## clean (001) surface of germanium with 2×1 periodicity, reaction Sb(CH3)3(g) → Sb(CH3)2* + CH3* (dissociative adsorption; the two halves go to facing atoms of two dimer rows) at whichever two nearby dimer atoms give the lowest path (bare Ge and bare Ge), 2.56 nm² supercell
r2SCAN+rVV10 results
R(Sb-Ge) in the transition-state geometry, new bond: 3.03 Å
R(C-Ge) in the transition-state geometry, new bond: 2.45 Å
TS bond length of the Sb–C bond that is cleaved: 2.42 Å
lower bound on ν‡ (imaginary mode, absolute value): 176 1/cm